Computed values

crystal  symmetry  case  functional  atomic volume [Å3/atom]
AgSbSe2  P4/mmm  -0.75% uniaxial strain along [110]  PET-OMat-S (machine-learned potential)  24